With PBEsol, we obtain for KLuF4 (space group P4/mmm) an absorption edge at α = 10 μm⁻¹ of 7.777 eV, a reflectance R at λ = 589 nm of 4.950 %, a 589 nm refractive index of 1.572, an optical extinction coefficient at a wavelength of 589 nm of 0.000, a 193 nm refractive index of 1.782 and an optical extinction coefficient at a wavelength of 193 nm of 0.016.
Calculations on Co2Nb2SiGe (space group Pmc21) (4/4 superlattice) with r²SCAN yield a V/N of 13.5 Å³/atom.
With PBEsol+DMFT, we obtain for Sc4CoZnGa2 (space group R-3m) a long-time d-shell moment in the paramagnet (maximum over sites) of 0.616 μ_B, a max. instantaneous d moment of 1.555 μ_B and a quasiparticle mass enhancement of 1.494.
With r²SCAN, we obtain for In2CaSrBaSb4 (space group Cm) (1/1 superlattice) a mass density of 5.399 g/cm³, a mean nearest-neighbour distance of 3.042 Å, a unit-cell edge length a of 16.97 Å, a cell length b of 4.719 Å, a length of lattice vector c of 7.969 Å and a β (conventional cell) of 108.8 °.
With PBEsol, we obtain for AlRe4W (space group F-43m) a formation energy of 0.32 eV per atom.
With PBEsol, we obtain for SnGe4C (space group Cm) a formation energy of 0.37 eV per atom.
Calculations on Al2Co2Ru2NbTa (space group P-4m2) (1/1 superlattice) with r²SCAN yield a net spin moment of 0.25 Bohr magnetons per atom.
Calculations on RhSnS (space group P21/c) with vdW-DF-C09 (remark: doubtful: it includes the strain energy of another functional's geometry) yield a formation energy of -0.68 eV per atom.
With r²SCAN, we obtain for GaLaTe2 (space group Pmn21) a hole effective mass (harmonic mean over directions) of 0.461 m_0 and a median energy of optical transitions of 3.389 eV.
Calculations on V2CoIrNi2Si6 (space group Pc) (2 + 2 superlattice) with HSE06 yield a mass density of 6.540 g/cm³, a mean nearest-neighbour distance of 2.328 Å, a unit-cell edge length a of 6.748 Å, a cell length b of 7.670 Å, a length of lattice vector c of 6.635 Å and a β (conventional cell) of 109.1 °.
Calculations on ordered ScTe0.5S0.5 (space group R3m) with HLE17 yield an electronic DOS in a window of about ±0.4 eV centered on the Fermi energy of 0.514 states/eV per atom.
With PET-OMat-S (machine-learned potential), we obtain for PdLaGe2Si (space group I4mm) a bulk modulus B_0 of 93 GPa.
Calculations on CoPt2NiAl4 (space group Pmmm) with r²SCAN yield a net spin moment of 0.15 Bohr magnetons per atom.
Calculations on GaAlFe4Ti2 (space group P4/mmm) (1/1 superlattice) with PBEsol yield a mass density of 7.219 g/cm³, a mean nearest-neighbour distance of 2.493 Å, a unit-cell edge length a of 4.103 Å, a length of lattice vector c of 5.681 Å, a mean nearest-neighbour (NN) distance of aluminum for a coordination number of 8 of 2.491 Å and a mean nearest-neighbour (NN) distance of gallium for a coordination number of 8 of 2.491 Å.
With r²SCAN, we obtain for Sn2FeTaLa (space group Cmme) (1/1 superlattice) a formation energy of -0.19 eV per atom.
Calculations on Cu2MgSr (space group P4/mmm) with r²SCAN yield a V/N of 20.8 Å³/atom.